DFT results

Q: What does DFT (r2SCAN) give for Ba2 Cr1 N3 (Cmcm, No. 63)?
A: The Ba-5d N(E_F) per eV per Ba atom is 0.28, the Cr-3d N(E_F) per eV per Cr atom is 0.80 and the N-2p N(E_F) per eV per N atom is 0.15.